Simulation summary

When the reaction SiH2* → SiH* + H* (decomposition of an adsorbed fragment; the group's H moves to a surface Ge atom that is bonded to its site) bridging neighbouring atoms of two dimers in one row (Ge and Ge) on otherwise clean Ge(001)-2×1 at ε∥ = +1.5% (2.64 nm² supercell) is calculated with transition-state theory on HSE06-D3(BJ)//r²SCAN+rVV10 (remark: r2SCAN+rVV10 missed its lab check on barriers; a state with two lone dangling bonds may have a lower, spin-polarized form), the log k (base 10, s⁻¹), 300 °C is 4.5, the log k (base 10, s⁻¹), 400 °C is 5.8 and the log k (base 10, s⁻¹), 500 °C is 6.7.

When In incorporated on the Si sublattice in tetragonal HfSiO4 (I41/amd) (using elemental reference phases for the atomic chemical potentials) is calculated with rev-vdW-DF2 with HSE06 band edges (remark: not converged with the cell's size; not checked against measurements), the midgap formation energy is 6.70 eV and the lowest-formation-energy charge state at midgap is -1 e.

We ran r2SCAN meta-GGA on an O atom (bonded to 3 Ga; 3.21 Å from the defect) at an O vacancy holding one H (charge +1; as H on metal; the missing O was bonded to 2 In and 1 Zn; nearest metals Zn at 2.1 Å, In at 2.1 Å, In at 2.1 Å, Ga at 3.0 Å and Zn at 3.5 Å) in non-crystalline InGaZnO4 formed by cooling at 3 kelvin per picosecond (remark: such values missed their lab check; a learned potential made the glass) and found that its ¹⁷O C_Q is 6.17 MHz and its quadrupolar asymmetry is 0.44.

When F on O's site next to a vacancy of O in Si2N2O (Cmc21) (charge +1, C1 but nearly Cs symmetry, atom: the defect's F, with 2 Si as neighbours) is calculated with HSE06 at r²SCAN's lattice, the highest single-atom vibrational wavenumber with all other atoms frozen is 453 cm-1.

When the reaction H2* → 2 H* on Si-terminated tetragonal MoSi2(112) precovered with 12.1 Si per nm² (supercell area of 1.24 nm²) is calculated with r²SCAN+rVV10//rev-vdW-DF2 (remark: the same calculation in rev-vdW-DF2 missed its lab check on clean surfaces' barriers; the surface itself rearranges; the layer rearranges into a lower form than its reference), the energy barrier for the surface reaction from the adsorbed initial state is 0.46 eV, the reverse activation barrier from the separately adsorbed products is 2.05 eV and the apparent activation energy relative to the gas-phase reactant is 0.40 eV.

When BCl3 adsorbed on aminated monoclinic HfO2 (001) with surface densities of 3.8 bridging NH2 and 3.8 bridging OH per nm² (molecular adsorbate, areal density 0.95 nm⁻²) is calculated with RPBE-D3//r²SCAN+rVV10 (remark: not checked against measurements; the surface is metastable, as it has a lower form), the energy of adsorption, negative when adsorption is favorable is -1.26 eV.

We ran optB88-vdW//rev-vdW-DF2 on the reaction Zn(acac)* → Zn* + acac* on Cu(111) (acac: acetylacetonate) (remark: the same calculation in rev-vdW-DF2 missed its lab check) and found that its energy barrier for the surface reaction from the adsorbed initial state is 0.82 eV.

When cubic PtSbS (P213) (r2SCAN-relaxed structure) is calculated with LAK + Boltzmann transport with a constant mean free path (remark: not checked against measurements), the Δρ_⊥/ρ_0 (orbital, averaged over three axes, Bλ = 100 T·nm) is 1.6 %, the Δρ_⊥/ρ_0 (orbital, averaged over three axes, Bλ = 1000 T·nm) is 66 %, the longitudinal orbital MR ratio [ρ(B) − ρ(0)]/ρ(0) at Bℓ = 100 T nm, three-axis mean is 0.43 % and the longitudinal orbital MR ratio [ρ(B) − ρ(0)]/ρ(0) at Bℓ = 1000 T nm, three-axis mean is 12 %.

When the (20-23) twin boundary in WC-type WC is calculated with r²SCAN + Landauer transport (remark: this method missed its lab check on pure metals' clean boundaries), the AR is 5.82 fΩ m², the average electron reflection coefficient is 60.6 % and the ballistic Landauer conductance per unit area is 0.1042 ×10¹⁵ S/m².

We ran ωB97X-D3(BJ) on gaseous NH3 (name: ammonia) and found that its center–ligand internuclear distance R(N–H) is 1.013 Å and its θ_H-N-H is 107 deg.

When hydroxylated bixbyite In2O3(111), with 3.4 bridging OH per nm², after replacing 3.4 OH per nm² by Cl (1.78 nm² cell) is calculated with r²SCAN+rVV10, the E_HOMO of the slab (vs. vacuum level) is -7.49 eV and the LUMO level of the slab relative to vacuum is -5.59 eV.

We ran r²SCAN-D4//ωB97X-D3(BJ) on the gas-phase dissociation SiPh(OMe) → SiPh + OCH3 (remark: not checked against measurements) and found that its bond dissociation energy at 0 K is 4.42 eV.

We ran transition-state theory on optB88-vdW//r²SCAN+rVV10 on the reaction MoOF4 → MoOF3* + F* (opening one of the surface's Si-O bonds) on amorphous SiO2 with 4.1 OH per 100 Å² of surface (lateral cell area 1.45 nm², under 10 Pa of gas) (remark: r2SCAN+rVV10 missed its lab check on sticking probabilities; one patch of a glass that a learned potential made; the slab has a lower form; with estimated vibrations) and found that its lg(k/s⁻¹) for the reaction starting from the adsorbed state, 250 °C is 5.9.

We ran r2SCAN meta-GGA on Al substituting for W at the (110) stacking fault in tetragonal WSi2 (I4/mmm) (1/4[1-11] translation across the fault plane) and found that its aluminum Bader net charge at the nearest site to the fault plane is 2.28 e, its d_min(Al–X) at the site nearest the fault plane, X = any neighboring atom is 2.567 Å, its QTAIM charge of Al at a site remote from the fault is 2.18 e, its nearest-neighbor distance of Al far from the fault is 2.608 Å and its V_rel (far from the fault) is 2.7 Å3.

When the electron-induced loss of a singly charged chlorine cation from gas-phase WCl4 leaving neutral WCl3 and 2 free electrons is calculated with r²SCAN-D4//ωB97X-D3(BJ) (remark: not checked against measurements), the thermochemical threshold at 0 K is 17.05 eV.

We ran r²SCAN-D4//ωB97X-D3(BJ) on the gas-phase ion-pair formation e⁻ + SiI(OMe)3 → Si(OMe)3⁺ + I⁻ + e⁻ (remark: not checked against measurements) and found that its thermochemical threshold at 0 K is 6.70 eV.

When the Σ3 (110) twist grain boundary in fluorite CoSi2 is calculated with r2SCAN meta-GGA, the shortest Co-Co contact is 2.46 Å, the minimum Co-Si distance is 2.21 Å and the shortest Si-Si contact is 2.42 Å.

We ran ωB97M-V//PBE0-D3(BJ) on the gas-phase reaction NCCHO → HCN + CO (remark: not checked against measurements) and found that its heat of reaction, ΔH, at 298 K is -30.2 kJ mol⁻¹.

We ran ωB97M-V//PBE0-D3(BJ) on the gas-phase reaction AlMe2(O2CH) → AlMe2 + O2CH (remark: not checked against measurements) and found that its bond dissociation enthalpy at 298 K is 596.5 kJ mol⁻¹, its Gibbs free energy of reaction at 298 K and 1 bar is 540 kJ mol⁻¹, its Gibbs free energy of reaction at 500 K and 1 bar is 502 kJ mol⁻¹ and its Gibbs free energy of reaction at 700 K and 1 bar is 464 kJ mol⁻¹.

We ran LAK on r²SCAN geometries on an O atom (bonded to 3 In and 1 Zn; 3.26 Å from the defect) at an O vacancy holding two H (charge +2; as one H on metal and a hydroxyl; the missing O was bonded to 3 In and 1 Zn; nearest metals In at 2.1 Å, In at 2.1 Å, In at 2.6 Å, Zn at 2.7 Å and In at 3.6 Å) in amorphous In-Ga-Zn-O (In:Ga:Zn = 5:1:3) (remark: such values missed their lab check; a learned potential made the glass; includes a lasting rearrangement of the glass) and found that its ¹⁷O C_Q is -2.15 MHz.

When oxygen vacancy in 2:1:3 amorphous In-Ga-Zn oxide (In:Ga:Zn cation ratio) (number of atoms: 162, sample index: 3, Fermi level: CBM, reference: ½O2) is calculated with HSE06 hybrid DFT (remark: a learned potential made the glass; not checked against measurements), the formation energy at the most stable site in charge state 0 is 2.77 eV.

We ran rev-vdW-DF2 on an ordered monolayer of the amine C12H27N (R-NH2 → RNH2*, R = dodecyl) on bare Ru(0001) (5.29 molecules per nm², 1 per cell) (remark: this kind of calculation missed its lab check) and found that its height of the monolayer's topmost atom above that of the uncoated surface, excluding hydrogen atoms is 17.3 Å.

We ran rev-vdW-DF2 on r²SCAN+rVV10 geometries on one Ca atom on a perfect, vacancy-free 1H-WSe2 ML sheet (freestanding) (remark: not checked against measurements) and found that its permeation barrier across the sheet, referenced to the landing site is 4.34 eV.

When an isolated pair of neutral O and Sb atoms (lowest electronic state found, positive if the Sb end is positive) is calculated with scalar-relativistic r²SCAN, the electric dipole moment μ(r = 0.5 Å) is 1.98 D, the electric dipole moment μ(r = 0.6 Å) is 1.85 D, the electric dipole moment μ(r = 0.7 Å) is -1.61 D, the electric dipole moment μ(r = 0.8 Å) is -2.03 D, the electric dipole moment μ(r = 0.9 Å) is -3.17 D and the electric dipole moment μ(r = 1 Å) is -1.99 D.

When the reaction SiH3CH3(g) → SiH2CH3* + H* (dissociative adsorption) at the two atoms of one dimer (bare Si and bare Si) on clean Si(001)-(2×1) with one As atom in the nearest equivalent top-layer site not bonded to the reaction site (2.36 nm² supercell) is calculated with HSE06-D3(BJ)//r²SCAN+rVV10 (remark: not checked against measurements), the ΔE_ads before reaction (negative if bound) is -0.64 eV and the ΔE_rxn from the separated reactants to the product is -2.47 eV.

We ran rev-vdW-DF2 on GeCl4 adsorbed on Ir(111), with a quarter layer of O in fcc hollows (2×2) (coverage 0.98 per nm², intact) (remark: at best metastable, as a reacted form is lower in r2SCAN+rVV10) and found that its minimum Cl-Ir distance between adsorbate Cl and surface Ir is 2.39 Å.

We ran r²SCAN+rVV10 on tetragonal P42/nmc ZrO2 with Sc substituting 6.25% of the cation sites and charge-compensating vacancies on 1.56% of the O sites (polar-phase (111) in-plane lattice, ε_∥ = +1%, this phase in its lowest-energy epitaxial orientation, single quasirandom Zr30Sc2O63 supercell) and found that its effective CN of Sc is 5.7, its mean bond length of scandium atoms is 2.124 Å, its effective CN of Zr is 6.6, its mean bond length of zirconium atoms is 2.154 Å, its effective CN of O is 3.3 and its mean bond length of oxygen atoms is 2.153 Å.

When one molecule of HF on freestanding holey graphene with one carbon hexagon removed and the 6 C atoms bordering the hole exchanged for N (at the transition state for permeation) is calculated with r²SCAN+rVV10, the highest harmonic wavenumber of the guest with the sheet frozen is 3631 cm-1, the 2nd highest harmonic vibrational frequency of the guest (sheet fixed) is 771 cm-1, the wavenumber of the guest's 3rd highest vibration in the harmonic approximation (sheet immobilized) is 582 cm-1, the harmonic vibrational wavenumber ν̃ of the guest, 4th highest mode, host atoms frozen is 195 cm-1 and the harmonic vibrational wavenumber ν̃ of the guest, 5th highest mode, host atoms frozen is 176 cm-1.

When the gas-phase reaction Ni(CH2CHCH2)Cp → NiHCp + CH2CCH2 is calculated with RPBE//PBE0-D3(BJ) (remark: the same calculation in ωB97M-V missed its lab check on main-group barriers; the saddle lies below the separated products; a bond opens before this saddle, over an unknown barrier; the products need a change of spin), the single-step activation enthalpy at 298 K is 121.5 kJ mol⁻¹.

We ran r²SCAN + spin-orbit coupling + Boltzmann transport with a constant mean free path on orthorhombic NiLuSi2 (Cmcm) (DFT-r2SCAN optimised structure, a_0 < c_0 < b_0) (remark: the same calculation in r2SCAN missed its lab check; a component's sign depends on the scattering that is assumed) and found that its ordinary Hall effect (OHE) coefficient in a weak a-axis magnetic field at 295 K (negative for electrons) is 3.63 ×10⁻¹⁰ m³/C, its normal Hall coefficient at 295 K (low field along b, negative for n-type conduction) is 1.07 ×10⁻¹⁰ m³/C, its 295 K low-field ordinary Hall coefficient (B along c, electrons negative, holes positive) is 0.651 ×10⁻¹⁰ m³/C and its ordinary ⟨R_H⟩ (295 K, B → 0, orientation average) is 1.78 ×10⁻¹⁰ m³/C.

When the etch step HCl(g) → Cl (on 2 Sr) + H (on 1 OH) (HCl splitting its H-Cl bond, starting over Sr and O) on hydroxylated tetragonal SrTiO3(001), SrO-ended, with 3.3 OH that bridge two Sr and 3.3 lattice OH per nm² (1.21 nm² supercell) is calculated with r²SCAN+rVV10 (remark: not checked against measurements; no saddle was found; the surface is metastable, as it has a lower form), the reaction barrier with respect to the path's starting point is 0.00 eV.

When the ligand transfer F* + Si(CH3)4 → CH3* + SiF(CH3)3, which hands CH3 to a top Al atom (originally bonded to 2 O and 2 F) on amorphous Al2O3 film surface carrying 7.2 fluorine atoms per nm² (1.11 nm² supercell) is calculated with r²SCAN+rVV10 (remark: one patch of a glass that a learned potential made; the surface is metastable, as it has a lower form), the Bader charge of the reacting Al atom in the activated complex is 2.54 e, the Bader charge of the reacting F atom in the activated complex is -0.90 e, the Bader charge of the reacting Si atom in the activated complex is 2.87 e and the Bader charge of the reacting C atom in the activated complex is -0.74 e.